DFT results

| crystal | case | functional | remark | result |
|---|---|---|---|---|
| aqueous process yielding the trigonal-bipyramidal anion [GeCl5]⁻ from the octahedral anion [GeCl5(H2O)]⁻ (singlet reactant and product) | water in the balanced reaction taken as liquid | ωB97M-V/SMD//B3LYP-D4 with 12 explicit outer waters and a learned potential's vibrations | not checked against measurements; unsure by about 10 kJ/mol | standard-state Gibbs free energy change (25 °C) 11.0 kJ/mol |
| amorphous SiO2 with 4.1 Si-CH3 per nm² | Br atom (bonded to Hf; one of 4 alike) of intact adsorbed HfBr4, coverage 0.69 per nm² | r2SCAN on r2SCAN+rVV10 geometries | one small patch, and a learned potential made the glass | initial-state Bader charge of Br (no core hole) -0.61 e; q_Bader(Br) with the core hole (hole charge included) 0.09 e; increase in the adsorbate's Bader electron population with the core hole (an overestimate of the charge transfer) 0.09; range of initial-state Br 3d5/2 core-level shifts among like atoms (max − min) 0.46 eV |
| complex of one oxygen vacancy and 2 fluorine atoms near the a-HfO2/a-In2O3 interface | 0.6 angstroms inside the In2O3 (amorphous) from interface 1 | HISS | one site in one model; shallow levels aren't counted | stable charge state at the VBM of amorphous In2O3 2 e; stable charge state at the CBM of amorphous In2O3 0.00 e |
| P21/c monoclinic phase of HfO2 with Si dopants occupying 6.25% of cation sites | no applied stress, one SQS realization with cell contents Hf30Si2O64 | DFT-r2SCAN | - | orientationally averaged static dielectric constant, clamped cell 17.3; lowest principal low-frequency permittivity at constant strain, electronic plus ionic 14.7; middle eigenvalue of the static dielectric tensor at fixed strain 17.5; largest eigenvalue of the static dielectric tensor at fixed strain 19.6 |
| In-substituted wurtzite Ga0.75Sc0.25N (12.5% cation-site substitution) | 0 GPa, Ga30Sc12In6N48 quasirandom supercell, single configuration, one polar domain | DFT-r2SCAN | the same calculation in r2SCAN+rVV10 missed its lab check | d33 piezoelectric coefficient 9.1 pm/V; d31 piezoelectric coefficient -3.7 pm/V; d15 piezoelectric coefficient -3.5 pm/V; d33,f piezo coefficient of a clamped thin film (c-axis direction) 5.70 pm/V |
| decomposition SiClN(CH3)2* → SiN(CH3)2* + Cl* over Si-terminated PtSi(011), indexed with b < a < c | - | rev-vdW-DF2 | this method missed its lab check | activation energy from the adsorbed reactant 0.77 eV |
| a-In-Ga-O (cation ratio In:Ga = 1:1) | Ga atom (with a share of the trapped electrons; neighbours O at 1.86, 1.90, 2.01 and 2.18 Å; nearest metal In at 2.65 Å; 1.58 Å from the defect) at an O vacancy (charge 0; the missing O was bonded to 1 In and 3 Ga; nearest metals In at 1.5 Å, Ga at 1.6 Å, Ga at 2.7 Å, Ga at 2.7 Å and Ga at 3.1 Å) | LAK on r2SCAN geometries | such values missed their lab check; a learned potential made the glass; includes a lasting rearrangement of the glass; the sign means little, as η is near 1 | gallium-71 quadrupolar coupling C_Q 18.4 MHz; η_Q 0.83 |
| Si(100)-(2×1):H, one H per surface dimer atom | reaction Si-H* + AlCl3 → Si-AlCl2* + HCl (ligand exchange on a hydrogen-ended surface), in-plane supercell area 1.18 nm² | transition-state theory on ωB97M-V//r2SCAN+rVV10 with a CCSD(T) cluster correction | not checked against measurements; the products lie above the transition state | lg(k/s⁻¹), adsorbed state → TS, at 300 °C -1.5; lg(k/s⁻¹), adsorbed state → TS, at 400 °C 0.6 |
| Al(CH3O)Cl(ads) on Al3Ta(110) with Al termination | - | rev-vdW-DF2 | this method missed its lab check | formation energy E_f with respect to solid aluminum and gaseous CH4, H2O, HCl and H2 -2.26 eV |
| layer of adsorbed CH2CHCH2 on Ni/Si-terminated NiSi(010) (lattice parameters b < a < c) | slab cell with a surface area of 1.16 nm² | rev-vdW-DF2 | not checked against measurements; the surface itself rearranges | mean formation energy per adsorbate at 1.7 per nm², against CH4(g) and H2(g) 1.61 eV |
| glassy Zr2Al2O7 | reaction Al-O + HF → Al-F + H-O of one molecule with one Al-O bond, for one 1.75 Å Al–O bond chosen for a low-energy transition state, attacked Al bonded to 4 O, leaving O bonded to 2 Al and 1 Zr at 108° and 112° to that bond | rev-vdW-DF2 on r2SCAN+rVV10 geometries | the same calculation in r2SCAN+rVV10 missed its lab check on reaction energies; a learned potential made the glass; other bonds change too; the search is unsure in glasses with a metal; the molecule falls apart with no barrier; the attacked bond doesn't fully break | reaction energy ΔE referenced to the isolated molecule and the bare glass, negative if favorable -0.70 eV |
| am-HfO2 with a surface OH concentration of 6.7 per nm² | surface Hf atom (bonded to 6 O, and to Cl of the adsorbate; 3.1 Å below the adsorbate-free surface's top heavy atom) beside intact adsorbed HfCl4, adsorbed at an areal density of 0.84/nm² | HSE06 ΔSCF on r2SCAN+rVV10 geometries | its lab check passed, but had no case like this; one small patch, and a learned potential made the glass; less sure for a transition metal in a compound | ΔE_B(Hf 4f7/2) relative to the substrate line 0.59 eV |
| the aqueous cleavage of the Sn-O bond of Sn(OH)2F-OSn(OH)3 (a cluster model of SnO2) by HF | 3 further explicit waters, etchant at 1 mol/L, a path on which the metal first binds the new group | r2SCAN-D4/SMD//B3LYP-D4 | this method missed its lab check; the change with temperature is unreliable; rough, as its top isn't a saddle; the metal has fewer neighbors than in many solids, so may react far more easily than its film; the metal may hold too few waters; ωB97M-V's barriers on metals are below measured ones; forms with a further bridge, which can be much lower, were left out | log10 k (Eyring, per bond, k in s⁻¹, 80 °C, 1 M etchant) 4.4 |
| Y-doped tetragonal (P42/nmc) Hf0.5Zr0.5O2 with Y on 6.25% of cation sites and compensating vacancies on 1.56% of O sites | ε_xx = ε_yy = -2% referred to the polar phase's (111) plane, this phase's own lowest-energy orientation, one SQS realization, Hf15Zr15Y2O63 | DFT-PBEsol | the same calculation in r2SCAN+rVV10 missed its lab check; the tetragonal cell is distorted, and is tetragonal only on average | orientationally averaged static dielectric constant, clamped cell 35.5; static permittivity normal to the film at fixed strain, with its fourfold axis at about 55° to the film's normal 39.5; lowest principal low-frequency permittivity at constant strain, electronic plus ionic 21.1; middle eigenvalue of the static dielectric tensor at fixed strain 38.1; largest eigenvalue of the static dielectric tensor at fixed strain 47.3 |
| bare TiN(100) | MoCl5 adsorbed on a full inhibitor layer of 1-hexyne (bound by BuCCH → C6H9* + ½ H2; 5.6 per nm²), less one molecule per cell,, 1.78 nm² cell | transition-state theory on r2SCAN+rVV10 | not checked against measurements; the adsorbed precursor is ionized, so this holds only at about one per cell; with estimated vibrations | molecular desorption activation energy from the local Arrhenius slope at 400 °C 1.55 eV; log₁₀ of the Arrhenius prefactor for desorption of the intact molecule, in s⁻¹, at 400 °C 16.8; 250 °C rate constant for desorption as the intact molecule, as log10(k/s⁻¹) 1.9; 400 °C rate constant for desorption as the intact molecule, as log10(k/s⁻¹) 5.3; 550 °C rate constant for desorption as the intact molecule, as log10(k/s⁻¹) 7.4 |
| Ir vacancy in the (311) surface of fcc Ir | unreconstructed | r2SCAN + transition-state theory with r2SCAN vibrations | this method missed its lab check on pure metals' adatoms | log₁₀(D_⊥ / cm² s⁻¹) of the defect at 300 °C, perpendicular to [0-11] -17.5; decimal logarithm of the surface diffusion product δD_s in cm³/s at 100 °C, across [0-11] -42.5; decimal logarithm of the surface diffusion product δD_s in cm³/s at 300 °C, across [0-11] -30.6; decimal logarithm of the surface diffusion product δD_s in cm³/s at 400 °C, across [0-11] -27.3 |